Simulation summary

r2SCAN+U+rVV10 shifted to the HSE06 gap gives MoF$_{5}$ (C2/c) a computed onset–gap separation (E$_{onset}$ − E$_{gap}$) of 0.28 eV, a threshold energy for direct absorption of 10 per micrometer of 5.02 eV, an absorption coefficient at 589 nm from direct transitions of 0.83 per μm and an ideal PCE at 0.5 μm absorber thickness (direct transitions only) of 10.1 %.

r²SCAN gives Co$_{2}$NbIn (Fm$\bar{3}$m) an average Bader volume per Co atom of 13.8 Å3, an average Bader volume per Nb atom of 14.2 Å3 and an average Bader volume per In atom of 16.0 Å3.

r²SCAN predicts that Sc4Rh5In (P4/mmm) has a DOS at E$_{F}$ of 0.22 per eV per atom.

r²SCAN predicts that Ti$_{2}$Pt$_{9}$Ga (P4/mmm) has an average Bader volume per Ti atom of 8.7 Å3, an average Bader volume per Pt atom of 16.9 Å3 and an average Bader volume per Ga atom of 10.7 Å3.

r²SCAN predicts that Ba$_{3}$Ag$_{3}$Sn (C2/m) has a mean atomic volume of 35.5 Å^3/atom.

r²SCAN gives Cu$_{6}$MnCm$_{4}$S$_{10}$ (P$\bar{1}$) an average Bader volume per Cu atom of 12.3 Å3, an average Bader volume per Mn atom of 11.5 Å3, a mean Bader volume per curium atom of 19.0 Å3 and an average Bader volume per S atom of 22.5 Å3.

r²SCAN predicts that Sc$_{4}$MgGa$_{3}$ (R$\bar{3}$m) has a modulus of rigidity of 41.2 GPa, a modulus of elasticity in tension of 105 GPa, a Poisson ratio (ν) of 0.27, a crystallographic density D$_{x}$ of 4.41 g/cc, a hydrostatic bulk modulus of 75.5 GPa and a universal anisotropy index A^U of 2.5.

r²SCAN predicts that La2Ni3AgAs4 (P-4m2) has a partial DOS of La 5d states at E$_{F}$ per eV and La atom of 0.24, a partial DOS of La 4f states at E$_{F}$ per eV and La atom of 0.099, a partial DOS of Ni 3d states at E$_{F}$ per eV and Ni atom of 0.56, a partial DOS of Ag 4d states at E$_{F}$ per eV and Ag atom of 0.079, a partial DOS of As 4s states at E$_{F}$ per eV and As atom of 0.022 and a partial DOS of As 4p states at E$_{F}$ per eV and As atom of 0.27.

r²SCAN gives Na$_{3}$AlV$_{2}$O$_{8}$ (P$\bar{3}$m1) an aluminum electric field gradient (V$_{zz}$) of -0.26 ×10²¹ V/m², an EFG asymmetry parameter η at the Al site of 0.00, a magnitude of C$_{Q}$(Al) of 0.932 MHz, a highest ν$_{NQR}$(Al) of 0.280 MHz, a vanadium electric field gradient (V$_{zz}$) of -4.71 ×10²¹ V/m² and an EFG asymmetry parameter η at the V site of 0.00.

r²SCAN gives YCu$_{2}$Ge$_{2}$ (I4/mmm) a heat of formation of -0.55 eV atom⁻¹.

r2SCAN+rVV10 gives LiBaUSe$_{3}$ (P2$_{1}$/m) an occupied Se 4p band center relative to the Fermi level of -3.58 eV.

r²SCAN gives BaSrMgSe$_{3}$ (Pnma) a r2SCAN band gap without spin-orbit coupling of 2.49 eV.

r²SCAN gives PtCuAu (I4mm) a partial DOS of Pt 5d states at E$_{F}$ per eV and Pt atom of 0.47, a partial DOS of Cu 3d states at E$_{F}$ per eV and Cu atom of 0.16 and a partial DOS of Au 5d states at E$_{F}$ per eV and Au atom of 0.11.

r²SCAN predicts that Sc$_{4}$Ir$_{2}$PtZn (R$\bar{3}$m) has a real part of the dielectric constant at a wavelength of 633 nm of -3.7 and an ε$_{2}$ at 633 nm of 9.9.

r2SCAN+U gives AgMoF6 (P-1) a bandgap pressure coefficient α$_{P}$ of -92.7 meV/GPa, a computed dE_g/d ln V of 1.26 eV, a computed logarithmic volume derivative of the minimum direct bandgap of 1.06 eV, a volume scaling exponent of the magnetic moment of -0.06 and a hydrostatic bulk modulus of 13.6 GPa.

r2SCAN+rVV10 predicts that Ba$_{4}$InP$_{4}$ (P4$_{2}$/nmc) has a modulus of rigidity of 16.6 GPa, a modulus of elasticity in tension of 44.2 GPa, a Poisson ratio (ν) of 0.33, a crystallographic density D$_{x}$ of 4.43 g/cc, a hydrostatic bulk modulus of 42.9 GPa and a universal anisotropy index A^U of 0.31.